Calculated properties

monoclinic hafnium oxide [#14], N replacing O adjacent to Nb replacing Hf, energetically preferred configuration in each charge state; HSE06 (remark: the pair may not be bound; not checked against measurements); ΔV$_{rel}$ (q = -2, E$_{F}$ = E$_{V}$) 5.0 Å^3; relaxation volume at charge -2, Fermi level at the bottom of the conduction band 4.9 Å^3
thermal atomic layer deposition of Pt on Pt(111) from Pt(CH$_{2}$CHCH$_{2}$)$_{2}$ and H$_{2}$, with Pt(CH$_{2}$CHCH$_{2}$)$_{2}$ dosed first, doses: 10 Pa for 2 s then 100 Pa for 10 s, with 5 s purges; a mean-field microkinetic model on rev-vdW-DF2 (worse than guessing on published processes) (remark: this model missed its lab check; the precursor already loosens a ligand as it lands; the model has no sink for the precursor's carbon, so any that stays limits growth; no sign that the precursor is stable; the precursor may go on decomposing, so the real window may end far lower; the film may be impure; near this end, growth that counts as self-limited may still rise with the dose); atomic layer deposition window, upper temperature (scanned 50–400 °C) 325 °C